First-principles data

According to MS1, Pt substituting for Ni in Sc₃NiZn₂ [C2/m] (1 in 4) has a N(E) within ~0.4 eV of EF of 0.648 states/eV per atom.
At the DFT (r2SCAN) level, Ga substituting for Co (site 2 of 2) in MnFe₄Co₂ [Fmm2] (12.5% Ga) shows a N(E) within ~0.4 eV of EF of 0.595 states/eV per atom, a DOS spin polarization near EF of -46.31 %, a cell spin magnetic moment of 69.98 μ_B and a maximum local spin moment of 3.519 μ_B.